When the reaction Zn-O + H2O → Zn-OH + H-O of one molecule with one Zn-O bond in Zn2SiO4 (amorphous) (at one 1.88 Å bond picked for a low transition state, with the attacked Zn bonded to 5 O, and the leaving O to 1 Si and 1 Zn at an angle of 145° to the bond, before the molecule comes) is calculated with r2SCAN+rVV10 (remark: a learned potential made the glass), the partial charge of the attacked zinc from Bader analysis is 1.37 e and the Bader charge of the leaving oxygen is -1.51 e. When the reaction Zn-O + H2O → Zn-OH + H-O of one molecule with one Zn-O bond in amorphous InGaZnO4 (at one 2.05 Å bond picked for a low transition state, with the attacked Zn bonded to 4 O, and the leaving O to 2 Ga and 2 Zn at angles of 99°, 113° and 126° to the bond, in the product) is calculated with r2SCAN+rVV10 (remark: a learned potential made the glass; other bonds change too), the partial charge of the attacked zinc from Bader analysis is 1.30 e, the Bader charge of the leaving oxygen is -1.34 e, the QTAIM charge of the molecule's O atom is -1.30 e and the Bader charge on the transferred H atom is 0.65 e.